Sc7O3N4 (space group R-3m, no. 166) | DFT-r2SCAN | calculated energy gap: 0.00 eV
SrY2Te4 (space group R-3m, no. 166), element: Te | r2SCAN+rVV10 | E_f(V_Te) at the surface: 3.77 eV
Y2HfN2 (space group P-3m1, no. 164) | DFT-r2SCAN | formation energy per atom: -1.49 eV atom⁻¹
LaTa2O6 (space group C2/m, no. 12), (110) face | r2SCAN+rVV10 | E_surf: 1.16 J/m²
ZnSc4Ga2SnS12 (space group P2_1, no. 4) | DFT-r2SCAN | shear modulus μ: 19 GPa | Young's modulus: 48 GPa
Hf16Ta4TlC16Sb8 (space group R3m, no. 160) | r2SCAN+rVV10 | atomic volume: 17.1 Å³ per atom
ZrIrHg (space group Cmcm, no. 63), (021) face | DFT (LDA) | E_surf: 1.68 J/m²
Cu2V6O15 (space group P-1, no. 2) | DFT-r2SCAN | calculated energy gap: 0.00 eV